Calculated properties

crystal; symmetry; system; method; remark; result
cubic RuAl; Pm3̄m; under uniaxial tension along [210], all other stress components relaxed; DFT (r2SCAN); -; ΔV/V0 at 15% tensile strain 7.3 %
V2AlC; P63/mmc; MAX-phase structure, in shear on (0001) along [1-100], other stresses relaxed; DFT (r2SCAN); -; "relative volume change at 13.1% shear strain 1.4 %; relative volume change at 14% shear strain 1.6 %"
orthorhombic Cu₃Sn; Pmmn; D0a, axes ordered b < c < a, shear system (001)[010] with the remaining five stress components relaxed; DFT (r2SCAN); -; "relative volume change at 14% shear strain 1.0 %; relative volume change at 17.5% shear strain 0.3 %"
cubic GaSb; F4̄3m; under isotropic tensile stress; DFT (r2SCAN); -; "relative volume change at 12% mean linear strain 40.5 %; relative volume change at 14% mean linear strain 48.2 %; relative volume change at 16% mean linear strain 56.1 %; relative volume change at 18% mean linear strain 64.3 %"
CeO2; Fm-3m; fluorite-type structure, in shear on (001) along [100], other stresses relaxed; DFT (r2SCAN); past the first instability in r2SCAN; relative volume change at 49% shear strain 16.8 %